Calculated properties

r2SCAN+rVV10 run on orthorhombic Y2AsPo5 (Amm2) finished: volume = 31 Å³/atom
r2SCAN+rVV10 run on KNaLuF5 (C2221) finished: computed least direct gap = 6.73 eV
HSE06 run on Cs3AgO (P63/mmc) finished: volume = 44 Å³/atom
r2SCAN+rVV10 with independent particles and HSE06's gap, at 589 nm run on orthorhombic CuNaS (Cmcm) finished: birefringence at 589 nm, if that lies below the direct gap = 2.560, refractive index at 589 nm, if that lies below the direct gap = 3.17
r²SCAN run on orthorhombic La2IO6Cl (P2_12_12) finished: magnetic moment = 0.0 μB/atom
r²SCAN run on tetragonal YOBr (P4/nmm) finished: density-of-states mass of the electrons = 0.73 mₑ, electron mass in the lightest direction = 0.56 mₑ, electron mass in the heaviest direction = 1.25 mₑ, electrons' distance to the next band at their edge = 0.47 eV, density-of-states mass of the holes = 2.05 mₑ, hole mass in the lightest direction = 1.31 mₑ
r2SCAN+rVV10 run on K2VF7 (Cmme) finished: density = 2.86 g/cm³, energy above competing phases = 30 meV/atom, cohesive energy = 4.36 eV/atom
a fit to the RPA's screening (on r2SCAN's bands) run on triclinic ZnLiI5 (P1) finished: inverse range of the screening = 1.10 Å⁻¹
r2SCAN with independent particles and HSE06's gap, at 589 nm run on Ca3MgTiN4 (Pnna) finished: birefringence at 589 nm, if that lies below the direct gap = 0.095, refractive index at 589 nm, if that lies below the direct gap = 2.40
r2SCAN+rVV10 run on tetragonal AuCu3B4Se8 (P-4) finished: static dielectric constant = 11
r²SCAN run on vacancy-ordered double perovskite K2PdCl6 (Fm-3m) finished: density-of-states mass of the electrons = 1.432 mₑ, electron mass in the lightest direction = 0.722 mₑ, electron mass in the heaviest direction = 0.722 mₑ, electrons' distance to the next band at their edge = 0.95 eV, density-of-states mass of the holes = 7.565 mₑ, hole mass in the lightest direction = 1.907 mₑ
G₀W₀@r2SCAN (with r2SCAN's spin-orbit coupling added) run on monoclinic TlCs2SbI6 (C2/m) finished: computed least direct gap by G0W0 with spin-orbit coupling = 1.57 eV, computed excess of the least direct gap over the band gap by G0W0 with spin-orbit coupling = 0.00 eV